First-principles data

r²SCAN+rVV10 run on O3-adsorbed slab of hydroxylated tetragonal SrTiO3(001), SrO-ended, with 3.3/nm² OH bridging pairs of Sr and 3.3/nm² lattice OH, coverage 0.83 per nm², reacted: split into O2 (on Sr) and O (on O and Sr), 1 O-O bond opened (remark: not checked against measurements; the real surface's reconstruction is left out; the surface is metastable, as it has a lower form; other products may be lower) finished: reactive adsorption energy from the gas (negative if exothermic) = -1.39 eV